* zinc blende GaAs (space group F-43m): r2SCAN+rVV10 net magnetization 0.00 Bohr magnetons per atom
* ScTe4 (space group P4/mcc): r2SCAN+rVV10 net magnetization 0.00 Bohr magnetons per atom
* NiAs-type TiSb (space group P63/mmc): r2SCAN (remark: the magnetic order is undecided) net magnetization 0.00 Bohr magnetons per atom
* wurtzite-stannite Cu2CdGeS4 (space group Pmn21): r2SCAN+rVV10 net magnetization 0.00 Bohr magnetons per atom
* InCo6Ge (space group P4/mmm): r2SCAN net magnetization 1.18 Bohr magnetons per atom
* Ga3CuZr2 (space group Cm): r2SCAN net magnetization 0.00 Bohr magnetons per atom
* Ca2CdAs2 (space group Cm): r2SCAN net magnetization 0.00 Bohr magnetons per atom
* tetragonal Y2Ge2O7: r2SCAN net magnetization 0.00 Bohr magnetons per atom
* CrB-type YSi (space group Cmcm): r2SCAN net magnetization 0.00 Bohr magnetons per atom
* Nb5Al2C3 (space group R-3m): r2SCAN net magnetization 0.00 Bohr magnetons per atom
* alpha-Nb2C (space group Pnma): r2SCAN net magnetization 0.00 Bohr magnetons per atom
* Sr3In2Ge (space group Cmcm): r2SCAN net magnetization 0.00 Bohr magnetons per atom
* Ga7Co2Mg3 (space group C2/c): revTPSS net magnetization 0.00 Bohr magnetons per atom
* Pd4Fe3 (space group C2/m): r2SCAN net magnetization 1.51 Bohr magnetons per atom
* Aurivillius-phase Ta2Bi2CaO9 (space group Cmc21): r2SCAN net magnetization 0.00 Bohr magnetons per atom
* ScCa2O3 (space group Immm): r2SCAN net magnetization 0.00 Bohr magnetons per atom
* GdVO4 (space group I41/amd): r2SCAN net magnetization 0.00 Bohr magnetons per atom
* In3La9O2 (space group P-3m1): r2SCAN net magnetization 0.00 Bohr magnetons per atom
* Rh6LaSb4 (space group P-6m2): r2SCAN+rVV10 net magnetization 0.00 Bohr magnetons per atom
* CaAs2P (space group P-1): r2SCAN net magnetization 0.00 Bohr magnetons per atom
* LiGeS2 (space group P-1): r2SCAN net magnetization 0.00 Bohr magnetons per atom
* YMgGa (space group P-62m): r2SCAN net magnetization 0.00 Bohr magnetons per atom
* Ti3Si (space group Pm-3m): r2SCAN net magnetization 0.00 Bohr magnetons per atom
* TlInS2 (space group R-3m): r2SCAN net magnetization 0.00 Bohr magnetons per atom
* ZnCoZr (space group Cmcm): r2SCAN (remark: the magnetic order is undecided) net magnetization 0.00 Bohr magnetons per atom
* GaV3C (space group Cmcm): r2SCAN net magnetization 0.00 Bohr magnetons per atom
* Ga4La3 (space group Immm): r2SCAN+rVV10 net magnetization 0.00 Bohr magnetons per atom
* Heusler AlHfNi2: r2SCAN net magnetization 0.00 Bohr magnetons per atom
* TiMg4N4 (space group Cmcm): r2SCAN net magnetization 0.00 Bohr magnetons per atom
* CsOCN (space group Ima2): r2SCAN net magnetization 0.00 Bohr magnetons per atom
* 2H-WSe2: r2SCAN+rVV10 net magnetization 0.00 Bohr magnetons per atom
* Sr4As2O (space group I4/mmm): r2SCAN+rVV10 net magnetization 0.00 Bohr magnetons per atom